Computed values

Compound; Space group; System; Functional; Result
LaAu4Ga3; P4/mmm; Pb substituting for Ga (5-fold site), 1 in 12; r²SCAN; "lattice constant a 4.526 Å; lattice constant c 8.028 Å; mean distance from the doped site to its 5 nearest neighbours 2.837 Å; change in volume per atom 2.091 %"
Ge8SiC; Imm2; As substituting for Si, 1 in 5; HSE06; density of states within about 0.4 eV of the Fermi level 0.099 states/eV per atom